DFT results

## ordered Na₀.₅Li₀.₅TaO₂ (P3̄m1, trigonal), -0.8% biaxial strain in the (0001) plane
HSE06@PBE results
calculated VBM–CBM gap: 2.47 eV